Calculated properties

compound	symmetry	case	theory	mean atomic volume [Å3/atom]
chalcopyrite zinc tin phosphide	I-42d	-3% uniaxial strain along [110]	DFT-PBEsol	22